## Sn₃TeSe₃(100) surface (P2₁/m), 8.8 Å thick
DFT-HSE06 results
remark: doubtful: it includes the strain energy of another functional's geometry
specific surface energy: 0.09 J/m²

## Al₃P₂Sb(100) surface (Imm2), 12.1 Å thick
optB86b-vdW results
electron affinity χ: 4.45 eV